Computed values

formula & system & functional & remark & core-level N 1s binding-energy shift (relative to N bonded to 2 C and Si in gaseous SiMe3(NC4H8)) [eV] \\
\hline
non-crystalline HfO2 carrying 6.7 OH per nm² of surface & N atom (bonded to 2 C and Si, and to Hf of the surface) of intact adsorbed trimethyl(pyrrolidino)silane, coverage 0.84 per nm² & HSE06 ΔSCF on r2SCAN+rVV10 geometries & not checked against measurements; one small patch, and a learned potential made the glass & -0.07 \\